crystal  symmetry  case  theory  remark  result
CoGe4Pd  R-3m, rhombohedral  -  HSE06  without LO-TO splitting  highest zone-center phonon frequency 250 cm-1
AgCaGe2Pt  I-4m2, tetragonal  -  PET-OMAD-S (machine-learned potential)  -  elastic constant C44 35.07 GPa; Poisson's ratio (Hill average) 0.355; longitudinal speed of sound in a polycrystal 3.953 km/s; transverse speed of sound in a polycrystal 1.873 km/s; elastic Debye temperature 235.0 K
CGeSi4  Cm, monoclinic  -  HSE06  -  bulk modulus 118 GPa
NbO5V  Ama2, orthorhombic  (001) in-plane biaxial strain of +3.6%  r²SCAN  -  volume 20.3 Å³/atom